First-principles data

| Compound | System | Method | Smallest bond length d(N–H) [Å] | Length of the longest nitrogen–hydrogen bond [Å] | Nitrogen–silicon bond length [Å] | Substrate–adsorbate bond distance d(N–Si) [Å] | Donated H-bond length (H···N) [Å] |
|---|---|---|---|---|---|---|---|
| (0001) surface of β-Si3N4 with NH2 and NH coverages of 6.0 and 6.0 nm⁻² | surface N atom (bonded to 2 H and Si, and to Si of the adsorbate; donating an H bond to N; level with the adsorbate-free surface's top heavy atom) beside intact adsorbed SiH2, adsorbed at an areal density of 0.67/nm² | r2SCAN+rVV10 | 1.02 | 1.03 | 1.80 | 1.97 | 1.97 |